First-principles data

| Crystal | Space group | Case | Method | Remark | Result |
|---|---|---|---|---|---|
| SrMgAu2Si2 | P-3m1 | - | DFT-HSE06 | - | density of states within about 0.2 eV of the Fermi level 0.302 states/eV per atom; shear modulus (Hill average) 43.08 GPa; Young's modulus (Hill average) 109.3 GPa; elastic constant C11 182.2 GPa; elastic constant C12 64.91 GPa; elastic constant C13 41.99 GPa |
| YRh2Sn | I4/mmm | shear strain of +3% between the [110] and [001] directions | DFT-r2SCAN | - | mean distance to the nearest neighbour 2.835 Å; shortest distance from Sn to its first shell of neighbours 2.832 Å; longest distance from Sn to its first shell of neighbours 3.563 Å |
| Zn6S5Se | P31m | - | DFT-r2SCAN | without LO-TO splitting | highest zone-center phonon frequency 332 cm-1 |
| ordered Cd0.4Hg0.6S0.2Te0.8 | Cm | -2.4% axial strain in the [010] direction | DFT-PBEsol | - | energy relative to the unstrained cell 2.456 meV/atom; uniaxial stress, positive in tension -1.008 GPa |
| HgSnBiAs | I2_12_12_1 | - | HISS+SOC | - | calculated band gap 0.00 eV |
| WMn2Pt | P4/mmm | - | PBEsol+DMFT | - | largest lasting moment of a d shell in the paramagnet 1.009 μB; largest instantaneous moment of a d shell 2.218 μB; mass enhancement of the quasiparticles 2.257 |
| Ti2Ir2Rh3Pt | Fmmm | - | PET-MAD-S 1.6 (machine-learned potential) | - | volume 14.2 Å³/atom |
| ZrAg5 | Cmmm | - | DFT-r2SCAN | - | volume 18.2 Å³/atom |
| Si7C | I-42m | under 7.5 GPa | GFN1-xTB (tight binding) | - | volume 17.6 Å³/atom |
| AuCu4Sn | F-43m | - | TPSS | doubtful: it includes the strain energy of another functional's geometry | formation energy -0.02 eV/atom |
| YAlN2 | P3m1 | +1.5% axial strain in the [1-100] direction | DFT (LDA) | - | volume 13.9 Å³/atom |
| Cs2CaMgAs2 | P-4m2 | - | DFT-PBEsol | doubtful | hole mass (harmonic mean over directions) 1.635 m_e |
| ordered NiTe0.25S0.75 | Pm | - | DFT (LDA) | - | density of states within about 0.2 eV of the Fermi level 0.724 states/eV per atom |
| ZnSiS3 | R-3 | - | optPBE-vdW | - | volume 19.0 Å³/atom |
| Ca3Au2 | P-3m1 | - | DFT (LDA) | - | density of states within about 0.2 eV of the Fermi level 0.771 states/eV per atom |
| TiNbNi2Zn2 | P-3m1 | +2% axial strain in the [1-100] direction | DFT-r2SCAN | - | lattice constant a 4.310 Å; lattice constant c 5.098 Å; density 7.985 g/cm³; mean distance to the nearest neighbour 2.488 Å; shortest distance from Ti to its first shell of neighbours 2.549 Å; longest distance from Ti to its first shell of neighbours 2.835 Å |